DFT results

## aqueous cleavage of the Ge-O bond of GeF3-OSiH3 (a cluster model of SiGe's oxide) by H2O2 (keeping its O-O bond), 3 further explicit waters, etchant at 1 mol/L, associative path
PBE0-D3(BJ)/SMD//B3LYP-D4 results
remark: this method missed its lab check; the change with temperature is unreliable
base-10 logarithm of the per-bond Eyring rate in s⁻¹ at 80 °C and an etchant concentration of 1 mol L⁻¹: 6.2

## Si–O bond cleavage in Si(OH)$_3$-OGa(OH)$_2$(H$_2$O) (gallium silicate cluster model) by HF$_2$⁻ in aqueous solution, 3 further explicit waters, etchant at 1 mol/L, associative path
r²SCAN-D4/SMD//B3LYP-D4 results
remark: this method missed its lab check; the change with temperature is unreliable; the metal has fewer neighbors than in many solids, so may react far more easily than its film; the metal may hold too few waters; forms with a further bridge, which can be much lower, were left out
base-10 logarithm of the per-bond Eyring rate in s⁻¹ at 80 °C and an etchant concentration of 1 mol L⁻¹: 6.3

## aqueous oxidation of the Ge-Ge bond of GeH(SiH3)2-GeH3 (a cluster model of SiGe) by peracetic acid, 3 further explicit waters, etchant at 1 mol/L, one-step oxidation
LC-ωPBE-D3(BJ)/SMD//B3LYP-D4 results
remark: this method missed its lab check; the change with temperature is unreliable; B3LYP-D4 and ωB97M-V disagree, so the saddle may be misplaced; ωB97M-V's barriers for Ge and SiGe are far above those from measured etch rates
base-10 logarithm of the per-bond Eyring rate in s⁻¹ at 80 °C and an etchant concentration of 1 mol L⁻¹: -15.7

## the aqueous cleavage of the Si-N bond of SiF2-NH in the ring SiF2NH(SiH2NH)2 (a cluster model of silicon nitride) by water, 3 further explicit waters, in pure water, associative path
r²SCAN-D4/SMD//B3LYP-D4 results
remark: this method missed its lab check; the change with temperature is unreliable; ωB97M-V's Si-N barriers are far below those from measured etch rates
log10 of the Eyring rate constant per bond (s⁻¹) in pure water at 80 °C: 3.7
log10 of the Eyring rate constant per bond (s⁻¹) in pure water at 160 °C: 3.8

## Si-Ge bond-breaking step in wet etching of SiGe (modeled by the Si(GeH$_3$)F$_2$-GeH$_3$ cluster) by liquid water, 3 further explicit waters, in pure water, associative path
PBE0-D3(BJ)/SMD//B3LYP-D4 results
remark: this method missed its lab check; the change with temperature is unreliable; ωB97M-V's barriers for Ge and SiGe are far above those from measured etch rates
log10 of the Eyring rate constant per bond (s⁻¹) in pure water at 80 °C: 2.4
log10 of the Eyring rate constant per bond (s⁻¹) in pure water at 160 °C: 2.8

## the aqueous cleavage of the Si-N bond of SiF2-NH in the ring SiF2NH(SiH2NH)2 (a cluster model of silicon nitride) by F⁻, 3 further explicit waters, etchant at 1 mol/L, associative path
PBE0-D3(BJ)/SMD//B3LYP-D4 results
remark: this method missed its lab check; the change with temperature is unreliable; ωB97M-V's Si-N barriers are far below those from measured etch rates
base-10 logarithm of the per-bond Eyring rate in s⁻¹ at 80 °C and an etchant concentration of 1 mol L⁻¹: -0.3

## Si-Si bond oxidation by peracetic acid in water (Si cluster model Si(SiH$_3$)(OH)F-SiH$_3$), 3 further explicit waters, etchant at 1 mol/L, multistep oxidation
ωB97M-V/C-PCM//B3LYP-D4 results
remark: this method missed its lab check; the change with temperature is unreliable
base-10 logarithm of the per-bond Eyring rate in s⁻¹ at 80 °C and an etchant concentration of 1 mol L⁻¹: 0.2

## aqueous Ge-O scission with H$_3$PO$_4$ as the etching species (Ge(OH)$_3$-OGe(OH)$_3$ cluster for GeO$_2$), 3 further explicit waters, etchant at 1 mol/L, associative path
r²SCAN-D4/SMD//B3LYP-D4 results
remark: this method missed its lab check; the change with temperature is unreliable
base-10 logarithm of the per-bond Eyring rate in s⁻¹ at 80 °C and an etchant concentration of 1 mol L⁻¹: 8.2
base-10 logarithm of the per-bond Eyring rate in s⁻¹ at 160 °C and an etchant concentration of 1 mol L⁻¹: 6.6